Calculated properties

C2H5OH* on an otherwise adsorbate-free Ag(111) facet, coverage 0.87 per nm², intact by r2SCAN+rVV10 → length of the shortest adsorbate-to-surface O-Ag bond 2.52 Å, largest adsorption-induced change in C-O bond length 0.014 Å